Calculated properties

Within PET-OMat-S (machine-learned potential), monoclinic Li₂CoRhO₄ [C2/m, no. 12] is found to have a bulk modulus of 126 GPa. Within DFT (LDA), hexagonal AlB₃N₂P₂ [P6̄m2, no. 187] is found to have a bulk modulus of 79 GPa. Within SevenNet-l3i5 (machine-learned potential), tetragonal CrMn₂GaN [P4/mmm, no. 123] (P4/mmm ordering, 33% unlike pairs) is found to have a bulk modulus of 188 GPa. Within DFT (LDA), trigonal HfPI [P3m1, no. 156] is found to have a bulk modulus of 35 GPa. W2Se3Te [P-3m1] was studied in PBE+D3(BJ), where its bulk modulus equals 56 GPa. Within DFT-PBEsol, cubic perovskite barium zirconate is found to have a bulk modulus of 163 GPa. tetragonal Ti₂W₂NiCu₃ [I4mm, no. 107] was studied in EAM (force field) (remark: doubtful: it relaxed to a cell whose proportions differ from the given one's by over 8%), where its bulk modulus equals 161 GPa. trigonal ScInGa₂O₆ [P3̄m1, no. 164] was studied in DFT-PBEsol, where its bulk modulus equals 191 GPa. Within PET-OMat-S (machine-learned potential), Mn3Fe3Sn2 [P-6m2] is found to have a bulk modulus of 56 GPa. trigonal Hg₃S₂Te [P3m1, no. 156] was studied in DFT-PBE, where its bulk modulus equals 42 GPa. β-titanium was studied in EAM (force field), where its bulk modulus equals 113 GPa. Measurements on Ti (Im-3m) find a bulk modulus of 89.6 GPa (β, adiabatic, just above the α-β transformation temperature). Within PET-OMat-S (machine-learned potential), tetragonal ZrGeSi₄N₈ [I4̄, no. 82] is found to have a bulk modulus of 205 GPa.